Simulation summary

crystal & system & theory & remark & thermochemical threshold E$_{th}$(0 K) [eV] \\
\hline
the gas-phase ion-pair formation e⁻ + SnHF → SnF⁺ + H⁻ + e⁻ & - & CCSD(T)//ωB97X-D3(BJ) & not checked against measurements & 9.08 \\
gas-phase ion-pair formation e⁻ + Te(vinyl)2 → Te(vinyl)⁻ + C2H3⁺ + e⁻ & - & B2GP-PLYP-D3(BJ)//ωB97X-D3(BJ) & not checked against measurements & 9.30 \\
electron attachment to an isolated AlH$_2$(OSiH$_3$) molecule with dissociation into neutral AlH$_2$ and the SiH$_3$O⁻ anion & - & PBE0-D3(BJ)//ωB97X-D3(BJ) & not checked against measurements & 2.48 \\
gas-phase ion-pair formation e⁻ + TiEtCl → TiCl⁻ + C2H5⁺ + e⁻ & - & PBE0-D3(BJ)//ωB97X-D3(BJ) & not checked against measurements & 9.65 \\
dissociative electron ionisation of an isolated TaO$_2$Cl molecule into TaOCl⁺, atomic oxygen and 2 outgoing electrons & - & ωB97M-V//ωB97X-D3(BJ) & not checked against measurements & 14.82 \\
gas-phase electron-impact dissociative ionization NbS$_2$ + e⁻ → S⁺ + NbS + 2e⁻ & - & PBE0-D3(BJ)//ωB97X-D3(BJ) & not checked against measurements & 15.27 \\
gas-phase dissociative ionization e⁻ + ZrCl2(NMe2) → ZrCl(NMe2) + Cl⁺ + 2 e⁻ & - & B2GP-PLYP-D3(BJ)//ωB97X-D3(BJ) & not checked against measurements; a ground state's spin is unsure & 18.38 \\
the gas-phase ion-pair formation e⁻ + C2F5CH2OH → CF3CF2CH2⁺ (rearranged) + OH⁻ + e⁻ & parent molecule: 2,2,3,3,3-pentafluoro-1-propanol & PBE0-D3(BJ)//ωB97X-D3(BJ) & not checked against measurements & 10.37 \\
dissociative electron attachment to gas-phase Ag(NH$_3$) giving Ag⁻ + NH$_3$ & - & CCSD(T)//ωB97X-D3(BJ) & not checked against measurements & -1.05 \\
gas-phase dissociative electron attachment e⁻ + SnMe2Et → SnMe2 + C2H5⁻ & - & B2GP-PLYP-D3(BJ)//ωB97X-D3(BJ) & not checked against measurements & 1.76 \\
the gas-phase dissociative electron attachment e⁻ + MoO2MeCl → Mo(O)MeCl + O⁻ & - & r2SCAN-D4//ωB97X-D3(BJ) & not checked against measurements & 5.22 \\
gas-phase dissociative ionization e⁻ + Mo(CO)3(PMe3) → Mo(CO)2(PMe3) + CO⁺ + 2 e⁻ & - & r2SCAN-D4//ωB97X-D3(BJ) & not checked against measurements & 15.93 \\
the gas-phase dissociative ionization e⁻ + SiHFClI → SiHFCl⁺ + I + 2 e⁻ & - & B2GP-PLYP-D3(BJ)//ωB97X-D3(BJ) & not checked against measurements & 11.23 \\
dissociative electron ionisation of an isolated BOBr molecule into BBr⁺, atomic oxygen and 2 outgoing electrons & - & CCSD(T)//ωB97X-D3(BJ) & not checked against measurements & 17.90 \\
gas-phase dissociative ionization e⁻ + AsH(vinyl) → AsH + C2H3⁺ + 2 e⁻ & - & PBE0-D3(BJ)//ωB97X-D3(BJ) & not checked against measurements & 11.73 \\
the gas-phase dissociative electron attachment e⁻ + Te(NMe2)(OH) → Te(NMe2) + OH⁻ & - & PBE0-D3(BJ)//ωB97X-D3(BJ) & not checked against measurements & 1.03 \\
the gas-phase ion-pair formation e⁻ + POF2 → PF2⁺ + O⁻ + e⁻ & - & CCSD(T)//ωB97X-D3(BJ) & not checked against measurements & 12.53 \\
neutral loss of NH$_2$ on electron ionization of gaseous In(NH$_2$)$_3$ (products: In(NH$_2$)$_2$⁺ + NH$_2$ + 2 e⁻) & - & CCSD(T)//ωB97X-D3(BJ) & not checked against measurements & 9.78 \\
the gas-phase dissociative ionization e⁻ + CHF2CN → CHFCN⁺ + F + 2 e⁻ & parent molecule: difluoroacetonitrile & r2SCAN-D4//ωB97X-D3(BJ) & - & 14.27 \\
electron attachment to an isolated Mo(PF$_3$)$_3$ molecule with dissociation into neutral Mo(PF$_3$)$_2$ and the PF$_3$⁻ anion & - & B2GP-PLYP-D3(BJ)//ωB97X-D3(BJ) & not checked against measurements; a ground state's spin is unsure & 3.28 \\
the gas-phase dissociative ionization e⁻ + B2(OH)4 → HOBB(OH)2⁺ + OH + 2 e⁻ & parent molecule: tetrahydroxydiboron & r2SCAN-D4//ωB97X-D3(BJ) & not checked against measurements; a structure keeps a stray imaginary mode & 12.40 \\
gas-phase dissociative ionization e⁻ + SiCl2(OSiMe3) → SiCl2⁺ + OSiMe3 + 2 e⁻ & - & r2SCAN-D4//ωB97X-D3(BJ) & not checked against measurements & 13.30 \\
the gas-phase dissociative electron attachment e⁻ + c-C4F7 → c-C4F6 + F⁻ & parent molecule: heptafluorocyclobutyl radical & ωB97M-V//ωB97X-D3(BJ) & not checked against measurements & -1.04 \\
gas-phase dissociative electron attachment e⁻ + Al(OEt) → Al⁻ + OEt & - & CCSD(T)//ωB97X-D3(BJ) & not checked against measurements; a structure keeps a stray imaginary mode & 4.64 \\